Sn₆AsTe₃S₂ (space group C2/m, monoclinic) / r2SCAN+rVV10 / permittivity at 633 nm (ε1): -6.2 / permittivity at 633 nm (ε2): 51
Pd₆Mg₂B (space group Fm3̄m, cubic) / DFT (r2SCAN) / permittivity at 633 nm (ε1): -7.9 / permittivity at 633 nm (ε2): 22
TiCoCuS₄ (space group Imma, orthorhombic) / DFT (r2SCAN) / permittivity at 633 nm (ε1): 11 / permittivity at 633 nm (ε2): 14
AlInPd₂Mg₄ (space group P6̄m2, hexagonal) / DFT (r2SCAN) / permittivity at 633 nm (ε1): -7.5 / permittivity at 633 nm (ε2): 22
SnPt₂Pd₈ (space group C2/m, monoclinic) / DFT (r2SCAN) / permittivity at 633 nm (ε1): -15 / permittivity at 633 nm (ε2): 19
LaAu5Zn (space group I-4m2) / DFT (r2SCAN) / permittivity at 633 nm (ε1): -8.6 / permittivity at 633 nm (ε2): 20
AlAuMgCa (space group C2/m, monoclinic) / DFT (r2SCAN) / permittivity at 633 nm (ε1): -5.5 / permittivity at 633 nm (ε2): 16
NpMn2 (space group Fd-3m) / DFT (r2SCAN) / permittivity at 633 nm (ε1): -18 / permittivity at 633 nm (ε2): 33
ScZr2Cu (space group I4/mmm) / DFT (r2SCAN) / permittivity at 633 nm (ε1): -6.0 / permittivity at 633 nm (ε2): 17
AlGaAgZr (space group Pmmm, orthorhombic) / DFT (r2SCAN) / permittivity at 633 nm (ε1): 5.9 / permittivity at 633 nm (ε2): 17
Zn₃Au₃Zr₂ (space group R3m, rhombohedral) / DFT (r2SCAN) / permittivity at 633 nm (ε1): 1.9 / permittivity at 633 nm (ε2): 17
Sr2Zn2Sn3 (space group Cmcm) / DFT (r2SCAN) / permittivity at 633 nm (ε1): 1.8 / permittivity at 633 nm (ε2): 27
MoPt2Ge3 (space group Pmc21) / DFT (r2SCAN) / permittivity at 633 nm (ε1): 12 / permittivity at 633 nm (ε2): 21
HfTaAs (space group Pnma) / DFT (r2SCAN) / permittivity at 633 nm (ε1): 5.2 / permittivity at 633 nm (ε2): 23
GaRuHf (space group P6̄2m, hexagonal) / DFT (r2SCAN) / permittivity at 633 nm (ε1): 5.2 / permittivity at 633 nm (ε2): 13
Sc4Zn3Sn (space group R-3m) / DFT (r2SCAN) / permittivity at 633 nm (ε1): -0.32 / permittivity at 633 nm (ε2): 19
PdNb₅Ta₄ (space group P4/mmm, tetragonal) / DFT (r2SCAN) / permittivity at 633 nm (ε1): -11 / permittivity at 633 nm (ε2): 22
La3AgGa2 (space group P4/mmm) / DFT (r2SCAN) / permittivity at 633 nm (ε1): -6.5 / permittivity at 633 nm (ε2): 21
InBi₄Te₇ (space group P3̄m1, trigonal) / r2SCAN+rVV10 / permittivity at 633 nm (ε1): 24 / permittivity at 633 nm (ε2): 34
Ba3Ge2Te6 (space group I4/mmm) / r2SCAN+rVV10 / permittivity at 633 nm (ε1): 4.0 / permittivity at 633 nm (ε2): 2.9
Mg₆Sr₆Ba (space group Immm, orthorhombic) / DFT (r2SCAN) / permittivity at 633 nm (ε1): -8.1 / permittivity at 633 nm (ε2): 6.3
Y₃AsP₂ (space group I4/mmm, tetragonal) / DFT (r2SCAN) / permittivity at 633 nm (ε1): 8.0 / permittivity at 633 nm (ε2): 10
AuHfSi (space group Cmcm, orthorhombic) / DFT (r2SCAN) / permittivity at 633 nm (ε1): 6.4 / permittivity at 633 nm (ε2): 23
IrMg₂B₆ (space group Pbam, orthorhombic) / DFT (r2SCAN) / permittivity at 633 nm (ε1): 16 / permittivity at 633 nm (ε2): 8.6
Y2Mg5 (space group Ibam) / DFT (r2SCAN) / permittivity at 633 nm (ε1): -11 / permittivity at 633 nm (ε2): 12
Ag₂PrSi₂ (space group I4/mmm, tetragonal) / DFT (r2SCAN) / permittivity at 633 nm (ε1): 1.5 / permittivity at 633 nm (ε2): 15
SnAgLaCa (space group F4̄3m, cubic) / DFT (r2SCAN) / permittivity at 633 nm (ε1): 7.9 / permittivity at 633 nm (ε2): 17
Zn₅Ca₂Si₃ (space group P4mm, tetragonal) / DFT (r2SCAN) / permittivity at 633 nm (ε1): 5.7 / permittivity at 633 nm (ε2): 19
Zn₂Ag₄Ca₃ (space group C2/m, monoclinic) / DFT (r2SCAN) / permittivity at 633 nm (ε1): -12 / permittivity at 633 nm (ε2): 12
PtRuCrMo (space group Pmmm, orthorhombic) / DFT (r2SCAN) / permittivity at 633 nm (ε1): -0.27 / permittivity at 633 nm (ε2): 45
D023-Ga₃Zr / DFT (r2SCAN) / permittivity at 633 nm (ε1): 12 / permittivity at 633 nm (ε2): 37
NbSc₁₂C₇ (space group R3̄, rhombohedral) / DFT (r2SCAN) / permittivity at 633 nm (ε1): 2.5 / permittivity at 633 nm (ε2): 12